formula, case, method, remark, ΔG°(25 °C) [kJ/mol]
"aqueous conversion of [WO2(C2H3O2)(OH)2(H2O)]⁻ (distorted octahedral, singlet, ligand bound by 1 carboxyl O) to [WO2(C2H3O2)(OH)2]⁻ (octahedral, singlet, ligand bound by 2 carboxyl O)", "balanced by liquid water; ligand, in any protonation state: acetate", LC-ωPBE-D3(BJ)/SMD//B3LYP-D4 with no outer waters, not checked against measurements, -8.1